DFT results

YFeO$_4$ (space group I4$_1$/amd) (for T = 600 K) was studied in r²SCAN+U, where its single-grain lattice thermal conductivity κ$_l$ (a axis, 100 nm grain) equals 2.7 W/m·K, its κ$_L$ along b in a single 100 nm grain equals 2.7 W/m·K and its phonon thermal conductivity in the c direction inside one 100 nm grain equals 4.4 W/m·K.
Ag$_3$GeP$_7$ (space group P2$_1$/m) (for T = 300 K) was studied in r²SCAN, where its single-grain lattice thermal conductivity κ$_l$ (a axis, 100 nm grain) equals 1.5 W/m·K, its κ$_L$ along b in a single 100 nm grain equals 1.5 W/m·K and its phonon thermal conductivity in the c direction inside one 100 nm grain equals 1.2 W/m·K.
Mg$_2$GaTaN$_4$ (space group Pmn2$_1$) (for T = 300 K) was studied in r²SCAN, where its single-grain lattice thermal conductivity κ$_l$ (a axis, 100 nm grain) equals 21 W/m·K, its κ$_L$ along b in a single 100 nm grain equals 9.9 W/m·K and its phonon thermal conductivity in the c direction inside one 100 nm grain equals 17 W/m·K.
FeIn2TeSe3 (space group P1) (at 300 K) was studied in r²SCAN+rVV10, where its single-grain lattice thermal conductivity κ$_l$ (a axis, 100 nm grain) equals 1.8 W/m·K, its κ$_L$ along b in a single 100 nm grain equals 1.9 W/m·K and its phonon thermal conductivity in the c direction inside one 100 nm grain equals 2.2 W/m·K.
Li$_4$SeO$_5$ (space group C2/c) (for T = 600 K) was studied in r²SCAN, where its single-grain lattice thermal conductivity κ$_l$ (a axis, 100 nm grain) equals 4.4 W/m·K, its κ$_L$ along b in a single 100 nm grain equals 2.6 W/m·K and its phonon thermal conductivity in the c direction inside one 100 nm grain equals 3.0 W/m·K.
Mg$_2$MnF$_6$ (space group P-31m) (for T = 600 K) was studied in r²SCAN+U, where its single-grain lattice thermal conductivity κ$_l$ (a axis, 100 nm grain) equals 3.8 W/m·K, its κ$_L$ along b in a single 100 nm grain equals 3.8 W/m·K and its phonon thermal conductivity in the c direction inside one 100 nm grain equals 2.8 W/m·K.
Within r²SCAN, Zr$_2$RuPdSb$_2$ (space group I-42d) (for T = 300 K) is found to have a single-grain lattice thermal conductivity κ$_l$ (a axis, 100 nm grain) of 8.0 W/m·K, a κ$_L$ along b in a single 100 nm grain of 8.0 W/m·K and a phonon thermal conductivity in the c direction inside one 100 nm grain of 7.5 W/m·K.
Within r²SCAN+U, AlVO$_3$ (space group P2$_1$/m) (for T = 600 K) is found to have a single-grain lattice thermal conductivity κ$_l$ (a axis, 100 nm grain) of 6.9 W/m·K, a κ$_L$ along b in a single 100 nm grain of 11 W/m·K and a phonon thermal conductivity in the c direction inside one 100 nm grain of 6.3 W/m·K.
Ca$_3$CoRhO$_6$ (space group P-1) (for T = 300 K) was studied in r²SCAN+U, where its single-grain lattice thermal conductivity κ$_l$ (a axis, 100 nm grain) equals 1.9 W/m·K, its κ$_L$ along b in a single 100 nm grain equals 1.7 W/m·K and its phonon thermal conductivity in the c direction inside one 100 nm grain equals 1.6 W/m·K.
Zn$_2$Mn$_3$O$_8$ (space group P6$_3$mc) (for T = 600 K) was studied in r²SCAN+U, where its single-grain lattice thermal conductivity κ$_l$ (a axis, 100 nm grain) equals 5.6 W/m·K, its κ$_L$ along b in a single 100 nm grain equals 5.6 W/m·K and its phonon thermal conductivity in the c direction inside one 100 nm grain equals 2.8 W/m·K.
Within r²SCAN, MnGeO (space group Imm2) (at 300 K) (remark: metallic, and in good metals electrons carry most of the heat; the lattice part leaves out scattering by electrons, so may be too high) is found to have a single-grain lattice thermal conductivity κ$_l$ (a axis, 100 nm grain) of 2.0 W/m·K, a κ$_L$ along b in a single 100 nm grain of 3.9 W/m·K and a phonon thermal conductivity in the c direction inside one 100 nm grain of 0.78 W/m·K.
Mg$_2$ZnO$_3$ (space group Cc) (for T = 300 K) was studied in r²SCAN, where its single-grain lattice thermal conductivity κ$_l$ (a axis, 100 nm grain) equals 14 W/m·K, its κ$_L$ along b in a single 100 nm grain equals 12 W/m·K and its phonon thermal conductivity in the c direction inside one 100 nm grain equals 16 W/m·K.
GeSe (space group R-3m) (for T = 300 K) was studied in r²SCAN+rVV10, where its single-grain lattice thermal conductivity κ$_l$ (a axis, 100 nm grain) equals 5.7 W/m·K, its κ$_L$ along b in a single 100 nm grain equals 5.7 W/m·K and its phonon thermal conductivity in the c direction inside one 100 nm grain equals 0.50 W/m·K.
Within r²SCAN+U, GaAl$_2$VO$_6$ (space group R3) (for T = 600 K) is found to have a single-grain lattice thermal conductivity κ$_l$ (a axis, 100 nm grain) of 4.5 W/m·K, a κ$_L$ along b in a single 100 nm grain of 4.5 W/m·K and a phonon thermal conductivity in the c direction inside one 100 nm grain of 4.7 W/m·K.
Within r²SCAN+rVV10, Cd2TeS (space group I-42d) (at 300 K) is found to have a single-grain lattice thermal conductivity κ$_l$ (a axis, 100 nm grain) of 1.9 W/m·K, a κ$_L$ along b in a single 100 nm grain of 1.9 W/m·K and a phonon thermal conductivity in the c direction inside one 100 nm grain of 1.7 W/m·K.
BaSr$_3$Ge$_2$ (space group Pmc2$_1$) (for T = 600 K) was studied in r²SCAN, where its single-grain lattice thermal conductivity κ$_l$ (a axis, 100 nm grain) equals 0.51 W/m·K, its κ$_L$ along b in a single 100 nm grain equals 0.53 W/m·K and its phonon thermal conductivity in the c direction inside one 100 nm grain equals 0.47 W/m·K.